First-principles data

tetragonal Ga2SnTe (110) (I-42d) (6.5 Å film) was studied in LDA (remark: doubtful), where its electron work function equals 4.64 eV.
trigonal AuNiBi2 (10-10) (P-3m1) (15.0 Å film) was studied in PBEsol, where its electron work function equals 4.17 eV.
The (010) surface of VWAsP (Pmn21) (11.4 Å film) was studied in HSE06, where its electron work function equals 4.82 eV.
Within PBEsol, tetragonal Ba5Sr4 (100) (I4/mmm) (14.3 Å film) is found to have an electron work function of 2.42 eV.
hexagonal Cu3Sn2Bi (10-10) (P63/mmc) (3.6 Å film) was studied in r2SCAN (remark: doubtful: the k-mesh, or the interpolation on it, may be too coarse), where its electron work function equals 4.40 eV.
Within rev-vdW-DF2, monoclinic Y5ZrSb6 (010) (C2/m) (19.3 Å film) is found to have an electron work function of 3.79 eV.
trigonal ordered Hf0.5Ti1.5BiP (11-20) (P3m1) (9.2 Å film) was studied in PBEsol, where its electron work function equals 4.16 eV.
tetragonal ZrTiCoPd (110) (P4mm) (4.2 Å film) was studied in LDA, where its electron work function equals 3.55 eV.
orthorhombic Mg2Ir2Al (010) (Immm) (5.6 Å film) was studied in PBEsol, where its electron work function equals 3.93 eV.
orthorhombic Sc2TiRu3Si3 (010) (Amm2) (17.4 Å film) was studied in HSE12, where its electron work function equals 3.91 eV.
Within PBEsol, tetragonal Ta4VMo (101) (P4/mmm) (12.1 Å film) is found to have an electron work function of 3.85 eV.
A (100) film of RuAl8 (about 13 Å thick ({110} on the underlying cubic axes), with Ga for the outermost Al) was studied in r2SCAN, where its electron work function equals 4.25 eV.
rhombohedral Zr2Mo2C3 (11-20) (R3m) (7.9 Å film) was studied in vdW-DF3-opt1, where its electron work function equals 3.67 eV.
Within HSE06, tetragonal TiTa8 (100) (I4/mmm) (14.7 Å film) is found to have an electron work function of 3.79 eV.
A (100) film of CaRuCuSi2 (about 8 Å thick, with La for the outermost Ca) was studied in LDA, where its electron work function equals 3.94 eV.
Within LDA, a sheet of trigonal V2CS2 (P-3m1) (2 layers) is found to have an electron work function of 5.75 eV.